Calculated properties

TlCaLaCl₆ (space group P3̄1c, #163) by r²SCAN+rVV10 -> electrons per atom (filled shells, Cl 3p) 5.5, band centre from the valence band top (filled shells, Cl 3p) -1.83 eV
FeNi3 (space group I4/mmm) by DFT (r2SCAN) -> interband ε2 (0.5 eV) 41, interband ε2 (0.75 eV) 25, interband ε2 (1 eV) 22, interband ε2 (1.25 eV) 29, interband ε2 (1.5 eV) 33, interband ε2 (2 eV) 33
Tl₂BrCl (space group Fm3̄m, #225) by hybrid DFT (HSE06) -> calculated band gap 2.5 eV
BiNiPaO₆ (space group P312, #149) by r²SCAN+U -> electron density of states mass 2.2 m_e, effective density of conduction states at 300 K 8.1e+19 per cm³, distance to the next conduction band of its spin 0.48 eV, hole mass 7.0 m_e, hole density of states mass 14 m_e, effective density of valence states at 300 K 1.3e+21 per cm³
Ca₃Ni₂Pt₇ (space group R3̄m, #166) by DFT (r2SCAN) -> sizes of spin moments (with spin-orbit coupling, Ni) 0.57 μB
SrMg₂Pt₂ (space group I4/mmm, #139) by DFT (r2SCAN) -> resistivity times mean free path along worst axis 22.6 ×10⁻¹⁶ Ω m²
SrAu₂Al₅ (space group Immm, #71) by DFT (r2SCAN) -> calculated band gap with spin-orbit coupling 0.00 eV
Ta₂FePd₉ (space group P4/mmm, #123) by DFT (r2SCAN) -> energy of formation -0.4 eV per atom
La₄SnGeN (space group Cmcm, #63) by DFT (r2SCAN) -> states at the Fermi level 0.50 per eV per atom
Fr₂SrNb₂O₇ (space group C2/m, #12) by r²SCAN + spin-orbit coupling -> valence spin splitting 0.00 meV, valence spin splitting coefficient α 0.00 eV Å, conduction spin splitting 0.00 meV, conduction spin splitting coefficient α 0.00 eV Å
RhSeBr (space group P2₁/m, #11) by r²SCAN+rVV10 -> hole density of states mass 2.9 m_e, effective density of valence states at 300 K 1.2e+20 per cm³, distance to the next valence band 0.47 eV
Fe₆IrSi (space group P4/mmm, #123) by DFT (r2SCAN) -> states at the Fermi level per eV per atom of its element (Fe 3d) 0.80, states at the Fermi level per eV per atom of its element (Ir 5d) 0.38, states at the Fermi level per eV per atom of its element (Si 3p) 0.25